Q: What does DFT (PBEsol) give for a neutral F vacancy (V_F) in AgCu₂BiF₈ (space group I422) (vs. pure elements, 24 atoms/cell)?
A: The defect formation energy is 3.02 eV.

Task: estimate the HSE06+D3(BJ) result for Sb substituting for Te (site 1 of 2) in In4Te2SeS (space group R3m) (1 in 8) (remark: doubtful: the cell isn't fully relaxed).
Answer: ΔE_sub 1.63 eV

Q: What does HSE06 hybrid DFT give for Si substituting for Sn in Rh7Sn (space group Fm-3m) (1 in 4)?
A: The ΔE_sub is -0.70 eV.

Q: What does HSE06 hybrid DFT give for a neutral In-on-La antisite in CaLa2InO (space group P4/mmm) (30-atom cell, from the pure elements) (remark: doubtful: it includes the strain energy of another functional's geometry)?
A: The defect formation energy is 1.60 eV.

Q: What does r2SCAN+D4 give for NaO(112̄0) surface (space group P6₃/mmc) (thickness t = 3.7 Å)?
A: The surface energy is 0.72 J/m^2.

Task: estimate the DFT-LDA result for a neutral Ni vacancy (V_Ni) (13-fold site) in Ni₅Si₂ (space group Cccm) (silicon-rich, 28 atoms/cell) (remark: doubtful: it includes the strain energy of another functional's geometry).
Answer: defect formation energy 0.81 eV

Q: What does HSE06 hybrid DFT give for Na substituting for Rb (site 2 of 2) in Rb2ThSnS4 (space group P2/m) (1 in 8)?
A: The ΔE_sub is 0.54 eV.

Task: estimate the HISS result for Co₂Ni₅RuGe₂Si₆ (space group P1).
Answer: electronic DOS in a window of about ±0.4 eV centered on the Fermi energy 0.244 states/eV per atom

Task: estimate the vdW-DF3-opt2 result for a neutral Hf vacancy (V_Hf) (site 3 of 3) in Hf₅Ti₂C₇ (space group P1̄) (vs. pure elements, 42 atoms/cell) (remark: doubtful: it includes the strain energy of another functional's geometry).
Answer: defect formation energy 9.22 eV

Q: What does PET-MAD-S 1.6 (machine-learned potential) give for YSc₂Hf₃N₆(010) surface (space group C2/m) (thickness t = 4.8 Å)?
A: The surface energy is 3.31 J/m^2.

Q: What does HSE06 hybrid DFT give for Nb₅GaSn₂ (space group C2/c)?
A: The electronic DOS in a window of about ±0.4 eV centered on the Fermi energy is 0.477 states/eV per atom.

Task: estimate the r2SCAN meta-GGA result for CoNi₂B(110) surface (space group Cmcm) (thickness t = 5.2 Å) (remark: doubtful: it includes the strain energy of another functional's geometry).
Answer: surface energy 2.55 J/m^2